diffusion of Sn along the fcc Ir Σ5 (210)[001] symmetric tilt GB by DFT (PBEsol) (remark: the same calculation in r2SCAN missed its lab check) → migration barrier of the Sn_Ir–V_Ir complex in the [001] direction 2.72 eV, migration barrier of the Sn_Ir–V_Ir complex in the [1-20] direction 3.15 eV, energy barrier for Sn interstitial or interstitialcy migration along [001] 1.70 eV, energy barrier for Sn interstitial or interstitialcy migration along [1-20] 2.40 eV